Simulation summary

Crystal  Symmetry  Method  Remark  top zone-centre optical mode [cm⁻¹]
orthorhombic GdPdZn₂Al  Imm2, #44  MACE-MPA-0 (machine-learned potential)  without LO-TO splitting  229